crystal, space group, system, functional, remark, result
CoNi2GeAl2, #99, +1.2% uniaxial deformation along [110], DFT (PBE), -, average DOS within approximately ±0.2 eV of the Fermi level 0.508 states/eV per atom; spin polarization around the Fermi energy -8.46 %; largest on-site spin moment 0.627 Bohr magnetons; total energy per atom referenced to zero strain 0.881 meV/atom; uniaxial stress (tension positive) 1.886 GPa
lanthanum lutetium oxide (LaLuO3), #156, "(0001) plane strained biaxially by +1.6%, remaining dimensions unchanged", DFT (PBEsol), without LO-TO splitting, ω_max(Γ) 522 cm^-1